First-principles data

C22H32N4O4 (P-1, triclinic)
functional: r2SCAN+rVV10
elastic constant (C11): 26.6 GPa
elastic constant (C12): 8.0 GPa
elastic constant (C13): 8.0 GPa
elastic constant (C22): 34.2 GPa
elastic constant (C23): 10.5 GPa
elastic constant (C33): 15.3 GPa

MgHfPt6 (P4/mmm)
functional: r2SCAN meta-GGA
shear modulus: 98.4 GPa
Young's modulus: 258 GPa
Poisson ratio: 0.31
density: 18.3 g/cm³
hydrostatic bulk modulus: 227 GPa
universal anisotropy index: 0.29